{"compound": "monoclinic HfO2", "system": "complex of Si incorporated on the Hf sublattice and Nb incorporated on the Hf sublattice (SiHf–NbHf), M_tot = 2 μ_B at q = -1, M_tot = 1 μ_B at q = -2, metastable state at q = -2", "method": "DD-r²SCAN", "remark": "the host also self-traps holes; such values missed their lab check", "emission linewidth at 0 K for hole capture by the -2 charge state [eV]": 0.50}
{"compound": "Si", "system": "complex of the Si self-interstitial and a substitutional As atom (Si_{i}–As_{Si}), M_tot = 1 μ_B at q = +2, M_tot = 0 μ_B at q = +1, metastable state at q = +1", "method": "r2SCAN", "remark": "one charge is never the lowest (negative U); it has rearranged away from the named sites; the pair isn't bound at some charges; such values missed their lab check", "FWHM at 0 K of the luminescence from electron capture by a centre of charge +2 [eV]": 0.11}
{"compound": "4H-SiC", "system": "complex of a C vacancy defect and P incorporated on the Si sublattice (VC–PSi), at the h site of Si and the k site of C, spin moment 1 μB in charge state 0 and 0 μB in charge state -1", "method": "HISS", "remark": "such values missed their lab check", "emission linewidth at 0 K for hole capture by the -1 charge state [eV]": 0.37}